{"compound": "RbK3Cl8", "space_group": "P1", "method": "PBEsol", "average bond length from Rb to its 7 closest atoms [Å]": 3.250}